{"compound": "ScNi2B2C", "space_group": "I4/mmm", "method": "r2SCAN", "energy of the lowest plasmon mode [eV]": 14.83, "energy width ΔE of the hyperbolic window [eV]": 0.00}
{"compound": "monoclinic KCr₂TiO₈", "space_group": "C2/m, monoclinic", "method": "HSE06", "theoretical bandgap [eV]": 0.30}
{"compound": "NaTa3O8", "space_group": "Ibam", "system": "Gd on Na's site, in the growth that favours it most", "method": "r2SCAN with HSE06 band edges", "remark": "further charges may be stable", "E_form at the VBM (q = 0) [eV]": 1.25}
{"compound": "orthorhombic Ce₂NHCl₂", "space_group": "Ibam, orthorhombic", "method": "r2SCAN", "N-site Vzz [×10²¹ V/m²]": -0.82, "asymmetry parameter of the electric field gradient at N": 0.62, "N quadrupolar coupling constant CQ (absolute value) [MHz]": 0.408, "highest nuclear quadrupole resonance frequency of nitrogen [MHz]": 0.369, "H-site Vzz [×10²¹ V/m²]": -0.034, "asymmetry parameter of the electric field gradient at H": 0.11}
{"compound": "Sn(100) on a TiO₂(100) (rutile structure) substrate", "method": "r2SCAN+rVV10", "remark": "this method failed a lab check: a work of adhesion's change between two substrates", "reversible work per unit area to separate the interface into two free surfaces [J/m2]": 0.56, "adhesion work (no more than twice the surface energy of the metal) [J/m2]": 0.56, "θc [degrees]": 93}
{"compound": "orthorhombic CsAuPaTe₃", "space_group": "Cmcm, orthorhombic", "method": "r2SCAN+rVV10", "Au quadrupolar coupling constant CQ (absolute value) [MHz]": 59.9, "highest nuclear quadrupole resonance frequency of gold [MHz]": 30.1}
{"compound": "orthorhombic Y₅RuIr₂", "space_group": "Pbam, orthorhombic", "method": "r2SCAN", "Ir-site Vzz [×10²¹ V/m²]": -7.11, "asymmetry parameter of the electric field gradient at Ir": 0.23}
{"compound": "rhombohedral CaIrO₃", "space_group": "R3̄, rhombohedral", "method": "r2SCAN", "Ir quadrupolar coupling constant CQ (absolute value) [MHz]": 170, "highest nuclear quadrupole resonance frequency of iridium [MHz]": 85.1}
{"compound": "Os2NBr8", "space_group": "C2/m", "method": "r2SCAN+rVV10", "Os-site Vzz [×10²¹ V/m²]": -11.2, "asymmetry parameter of the electric field gradient at Os": 0.51, "Os quadrupolar coupling constant CQ (absolute value) [MHz]": 233, "highest nuclear quadrupole resonance frequency of osmium [MHz]": 122}
{"compound": "trigonal Pu₂N₂Se", "space_group": "P3̄m1, trigonal", "method": "r2SCAN", "Se 4p orbital occupancy per atom": 4.3, "band center ε_4p − E_VBM of occupied Se states [eV]": -2.70}
{"compound": "monolayer Bi2Te3 on As(0001)", "method": "r2SCAN+rVV10 with HSE06 band edges", "remark": "this method failed a lab check: a barrier's change between two contacts, against spectra", "n-type SBH [eV]": -0.721, "p-type SBH [eV]": 1.158}
{"compound": "ZnSiO₃(100) [C2/c] deposited on ZrS₃(001) [P2₁/m]", "method": "r2SCAN+rVV10", "work per unit area to separate the interface into two free surfaces [J/m2]": 0.33}
{"compound": "tetragonal ZnGeAs₂", "space_group": "P4̄m2, tetragonal", "system": "electron carriers", "method": "HSE06 + SOC", "maximum PF/τ at 900 K with a Seebeck coefficient of at least 100 μV/K in magnitude [×10¹⁰ W/(m K² s)]": 21}
{"compound": "rhombohedral Bi₂HgPdO₆", "space_group": "R3, rhombohedral", "method": "r2SCAN", "Hg-site Vzz [×10²¹ V/m²]": 28.0, "asymmetry parameter of the electric field gradient at Hg": 0.00, "Hg quadrupolar coupling constant CQ (absolute value) [MHz]": 262, "highest nuclear quadrupole resonance frequency of mercury [MHz]": 131}
{"compound": "triclinic Sc₁₁Nb₃O₂₄", "space_group": "P1, triclinic", "system": "Cl_O center, 1a site (0.47, 0.15, 0.01), most favorable growth conditions for the defect", "method": "r2SCAN with HSE06 band edges", "remark": "further charges may be stable", "defect formation enthalpy with the Fermi energy at midgap [eV]": 0.60}
{"compound": "hexagonal LaAuGe", "space_group": "P6₃mc, hexagonal", "system": "electron carriers", "method": "r2SCAN + SOC", "remark": "The undoped crystal's own electrons and holes change the coefficient by 10 μV/K or more up to 10²¹ per cm³ at 300 K, up to 10²¹ at 600 K and up to 10²¹ at 900 K, and the second set's often at heavier doping and lower temperature too. Those values hang on the overlap, and on giving electrons and holes the same relaxation time. r2SCAN can close a real gap", "thermopower at 600 K for a doping level of 1e+18 cm⁻³ [μV K⁻¹]": -8}